DFT results

According to r²SCAN+rVV10, O-deficient, Zn-doped monoclinic Hf0.5Zr0.5O2 (P21/c), 3.12% of cation sites holding Zn and 1.56% of O sites empty for charge neutrality (epitaxial constraint: polar phase (001), biaxial strain -2%, orientation of lowest energy for this phase, 1 SQS, Zr16Hf15ZnO63) has a mean BEC of Zn of 2.44 e, a mean BEC of Hf of 5.17 e, a mean BEC of Zr of 5.24 e and a mean BEC of O of -2.60 e. At the r²SCAN+rVV10 level, Be-doped wurtzite ZnO with Be on 8.33% of cation sites ((0001) film, -3% epitaxial strain, one Zn44Be4O48 SQS supercell) shows a mean Born effective charge of zinc at right angles to the c axis of 2.03 e, an average Born effective charge of Zn along the c axis of 2.16 e, a mean Born effective charge of beryllium at right angles to the c axis of 1.93 e, an average Born effective charge of Be along the c axis of 2.03 e, a mean Born effective charge of oxygen at right angles to the c axis of -2.02 e and an average Born effective charge of O along the c axis of -2.15 e.